Computed values

HSE06@PBE predicts that a (010)-oriented surface of LiSbSe2 (Cm) (11.4 Å film) has an ionisation energy of 5.3 eV.
DFT-LDA gives a sheet of MoW3Te8 an ionisation energy of 5.0 eV.